Calculated properties

- a-Al₂O₃ on monolayer WSe₂, mean line of the regular Al atoms inside the amorphous Al2O3 in a stack: PBEsol ΔSCF on HSE06+D3(BJ) geometries (remark: one small model of the interface) core-level Al 2p binding energy (from the valence band maximum of monolayer WSe2, calibrated to one measured line) 74.52 eV
- gas-phase reaction Si(NCO)4 → Si(NCO)3 + NCO: PBE0-D3(BJ) (remark: not checked against measurements) bond dissociation enthalpy at 298 K 502.1 kJ/mol, reaction entropy at 298 K and 1 bar 173 J/(mol K)
- amorphous SiO2 with 4.1 OH per nm², reaction O-H* + WCl5 → O-WCl4* + HCl at a full inhibitor layer of acetic acid (bound by AcOH + OH* → C2H3O2* + H2O; 3.4 per nm²), 1.45 nm² cell, gas at 10 Pa: transition-state theory on optB88-vdW//r²SCAN+rVV10 (remark: not checked against measurements; one patch of a glass that a learned potential made; the slab has a lower form; with estimated vibrations) log10 of the rate constant of the reaction from the adsorbed state in s⁻¹ (400 °C) -6.2
- near-interfacial V_O defect containing 2 added F atoms, a-Al₂O₃ on a-InGaZn₄O₇, 5.2 Å into the amorphous Al2O3 from interface 1: HSE06 (remark: one site in one model; a nearby site is lower; a lower state of another sort isn't counted; includes a wider rearrangement of the stack; a lower structure may be missing; not checked against measurements) passivation reaction energy (negative if exothermic) exchanging atoms with F2 molecules (Fermi level at mid-gap of amorphous InGaZn4O7) -4.83 eV, passivation reaction energy (negative if exothermic) from 2 HF, releasing H2 (Fermi level at mid-gap of amorphous InGaZn4O7) 0.98 eV